Simulation summary

- SnZrMn2O6 (R3, rhombohedral), T = 300 K: r2SCAN+U ω at 50% κ_ph accumulation 65 cm^-1, ω at 90% κ_ph accumulation 181 cm^-1
- HfCu2Te3 (C2/m, monoclinic), T = 600 K: r2SCAN ω at 50% κ_ph accumulation 27 cm^-1, ω at 90% κ_ph accumulation 60 cm^-1
- Al2MgTe4 (I-42m, tetragonal), T = 300 K: r2SCAN+rVV10 ω at 50% κ_ph accumulation 43 cm^-1, ω at 90% κ_ph accumulation 81 cm^-1
- ullmannite-type IrBiSe, T = 300 K: r2SCAN ω at 50% κ_ph accumulation 50 cm^-1, ω at 90% κ_ph accumulation 84 cm^-1
- Ag2Sr5O8 (I4/mmm, tetragonal), T = 600 K: r2SCAN ω at 50% κ_ph accumulation 56 cm^-1, ω at 90% κ_ph accumulation 386 cm^-1
- MnAs2O4 (P42/mbc, tetragonal), T = 300 K: r2SCAN+U ω at 50% κ_ph accumulation 49 cm^-1, ω at 90% κ_ph accumulation 235 cm^-1
- Ba2Cu7(AsO4)6 (P-1), at 300 K: r2SCAN ω at 50% κ_ph accumulation 38 cm^-1, ω at 90% κ_ph accumulation 144 cm^-1
- MnSrBaO4 (I4mm, tetragonal), T = 300 K: r2SCAN+U ω at 50% κ_ph accumulation 66 cm^-1, ω at 90% κ_ph accumulation 275 cm^-1
- ordered Hf0.5Zr0.5GeO4 (I-4m2, tetragonal), T = 300 K: r2SCAN ω at 50% κ_ph accumulation 78 cm^-1, ω at 90% κ_ph accumulation 222 cm^-1
- SnMgCa (P-62m, hexagonal), T = 300 K: r2SCAN ω at 50% κ_ph accumulation 46 cm^-1, ω at 90% κ_ph accumulation 95 cm^-1
- Ca3FeRhO6 (R-3c), at 300 K: r2SCAN+U ω at 50% κ_ph accumulation 90 cm^-1, ω at 90% κ_ph accumulation 266 cm^-1
- Ca2YW2O12As (I41/a, tetragonal), T = 300 K: r2SCAN ω at 50% κ_ph accumulation 58 cm^-1, ω at 90% κ_ph accumulation 252 cm^-1
- Sc2Te3 (P-31c), at 600 K: r2SCAN+rVV10 ω at 50% κ_ph accumulation 38 cm^-1, ω at 90% κ_ph accumulation 76 cm^-1
- EuHCl (P4/nmm, tetragonal), T = 600 K: r2SCAN ω at 50% κ_ph accumulation 57 cm^-1, ω at 90% κ_ph accumulation 112 cm^-1
- Mn4NiO8 (C2/m, monoclinic), T = 300 K: r2SCAN+U ω at 50% κ_ph accumulation 83 cm^-1, ω at 90% κ_ph accumulation 293 cm^-1
- Zn2Sn2As3P (C2), at 600 K: r2SCAN+rVV10 ω at 50% κ_ph accumulation 39 cm^-1, ω at 90% κ_ph accumulation 90 cm^-1
- Al2SiO5 (Pnnm), at 600 K: r2SCAN ω at 50% κ_ph accumulation 96 cm^-1, ω at 90% κ_ph accumulation 372 cm^-1
- LaGaOSe2 (Pca21), at 300 K: r2SCAN ω at 50% κ_ph accumulation 48 cm^-1, ω at 90% κ_ph accumulation 166 cm^-1
- VO2 (Pbca, orthorhombic), T = 600 K: r2SCAN+U (remark: These force constants put the top of the spectrum at 813 cm⁻¹, where frozen waves give 856, so the fit is doubtful) ω at 50% κ_ph accumulation 103 cm^-1, ω at 90% κ_ph accumulation 275 cm^-1
- MnSnP2O8 (P21/m, monoclinic), T = 300 K: r2SCAN+U ω at 50% κ_ph accumulation 53 cm^-1, ω at 90% κ_ph accumulation 133 cm^-1
- AgPdF6 (P-1), at 300 K: r2SCAN ω at 50% κ_ph accumulation 49 cm^-1, ω at 90% κ_ph accumulation 160 cm^-1
- Tm2O2S (P-3m1, trigonal), T = 300 K: r2SCAN ω at 50% κ_ph accumulation 71 cm^-1, ω at 90% κ_ph accumulation 150 cm^-1
- WSeS (P-3m1), at 600 K: r2SCAN+rVV10 ω at 50% κ_ph accumulation 94 cm^-1, ω at 90% κ_ph accumulation 137 cm^-1
- Te4O9 (R-3, rhombohedral), T = 300 K: r2SCAN+rVV10 ω at 50% κ_ph accumulation 40 cm^-1, ω at 90% κ_ph accumulation 124 cm^-1